r2SCAN+rVV10 with HSE06 band edges gives Au(111) on a ZrO2-terminated cubic perovskite-structured BaZrO3(001) substrate an n-SBH of 2.44 eV. r2SCAN with HSE06 band edges predicts that the Si(111)/Zr3Si2 interface, with Te segregation (remark: this method failed its lab check) has an n-SBH of 0.09 eV and a p-SBH of 1.03 eV. r2SCAN with HSE06 band edges predicts that the AlAs(110)/Ag interface (remark: this method failed a lab check: a barrier's change between two contacts on one III–V crystal; this method failed a lab check: a barrier's change between two nitrides or other such compounds on Si or Ge) has an n-SBH of 1.00 eV and a p-SBH of 0.99 eV. HSE06 with r2SCAN's spin-orbit shift gives 1L-PtSeS/1L-MoxW1−xS2 (x = 0.75) a computed energy gap of the bottom layer of 2.064 eV and a computed energy gap of the top layer of 2.111 eV.